compound  symmetry  method  result
ZnGa6Sn  P4/mmm, No. 123  r²SCAN  ΔH_f 0.17 eV per atom
Hg2GeTe4  I-4, No. 82  r2SCAN+rVV10  bulk/shear modulus ratio 2.04; longitudinal sound velocity v_L 2.76 km/s; speed of sound (transverse waves) 1.50 km/s; mean sound velocity v_m 1.68 km/s; Debye temperature 156 K; lower limit of lattice thermal conductivity 0.31 W m⁻¹ K⁻¹
NbIr3  Pm-3m  r²SCAN  per-atom electron population of the occupied Nb(4d) states 4.1; centroid of the occupied Nb 4d PDOS (E_F = 0) -3.83 eV; per-atom electron population of the occupied Ir(5d) states 7.9; centroid of the occupied Ir 5d PDOS (E_F = 0) -3.64 eV
Sr2Pt3Zn4  Cmce  r²SCAN  absorption cross section per particle volume (C_abs/V) for a small sphere immersed in water, 400 to 700 nm 20 μm²/μm³; absorption cross section per particle volume (C_abs/V) for a small sphere immersed in water, 700 to 1350 nm 5.6 μm²/μm³